First-principles data

ZrSnGe (Cmcm) by the bands' velocities (r2SCAN, with PBEsol's spin-orbit correction) -> plasma frequency (r2SCAN, with any SOC correction) 2.86 eV
Ti4Hg2ON (P-3m1) by the bands' velocities (r2SCAN, with PBEsol's spin-orbit correction) -> plasma frequency (r2SCAN, with any SOC correction) 3.26 eV